Calculated properties

r2SCAN+rVV10 predicts that a surface O atom (bonded to 2 Hf, and to Hf of the adsorbate; 0.7 Å below the adsorbate-free surface's top heavy atom) beside the adsorbed product of the step O-H* + O-Hf(C5H5)(NMe2)2* → (O)2Hf(C5H5)(NMe2)* + HNMe2 (earlier: HfCp(NMe2)3 binds at O-H and loses NMe2 as HNMe2) on hydroxylated monoclinic HfO2(-111) surface (2.3 terminal OH/nm², 2.3 bridging OH/nm²) (coverage 0.76 × 10¹⁴ cm⁻²) (remark: the product may have lower forms) has a minimum O–Hf bond length of 2.04 Å, a max. O-Hf bond distance of 2.14 Å and a length of the O-Hf bond to the adsorbed species of 2.06 Å.